* Cu3Au-type Pt3Zn: PET-MAD-S 1.6 (machine-learned potential) bulk modulus 210 GPa
* MgSe4Zn3 (No. 8): vdW-DF2 bulk modulus 48 GPa
* MnFeCo3Pt3 (R-3m): PET-OMat-S (machine-learned potential) bulk modulus 161 GPa
* HfS8Zr3 (No. 215): SevenNet-0+D3(BJ) (machine-learned potential) bulk modulus 125 GPa
* O8ScTa2Y (No. 3): SevenNet-l3i5+D3(BJ) (machine-learned potential) bulk modulus 132 GPa
* GaMgO4Sc (No. 160): SevenNet-l3i5 (machine-learned potential) bulk modulus 151 GPa
* C2CrMo (No. 123): revPBE bulk modulus 286 GPa
* CoFe2Ni2Pd3 (No. 38): EAM (force field) bulk modulus 161 GPa
* CdNa2O4Sn (No. 187): MACE-MPA-0 (machine-learned potential) bulk modulus 64 GPa
* In6P3As2Sb (P-4m2): PET-OMAD-S (machine-learned potential) bulk modulus 55 GPa
* rock-salt CV: PBE bulk modulus 307 GPa
* Cl2F2K2Mg (No. 139): PET-MAD-S 1.6 (machine-learned potential) bulk modulus 28 GPa